Simulation summary

| compound | symmetry | theory | c44 [GPa] | Poisson's ratio νH in the Hill approximation | longitudinal wave velocity of the polycrystalline aggregate [km/s] | shear sound speed (polycrystalline) [km/s] | ΘD (elastic) [K] |
|---|---|---|---|---|---|---|---|
| rhombohedral Li2BiNbO6 | R-3 | MACE-MPA-0 (machine-learned potential) | 79.15 | 0.259 | 6.039 | 3.444 | 499.1 |